## α-cristobalite SiO2(101) surface with 4.9 single silanols/nm², etch step (*O)3HfF + HCl(g) → (*O)2HfClF···*OH (HCl adding across the Hf-O back bond; Hf in place of the reacting Si atom), cell area 1.63 nm²
HSE06-D3(BJ)//r²SCAN+rVV10 results
calculated gap of the thin slab with its surface states (before the step): 7.66 eV
highest occupied level of the slab (before the step, relative to vacuum): -9.11 eV
lowest unoccupied level of the slab (before the step, relative to vacuum): -1.45 eV
calculated gap of the thin slab with its surface states (at the transition state): 7.69 eV
calculated gap of the thin slab with its surface states (with the products adsorbed): 7.34 eV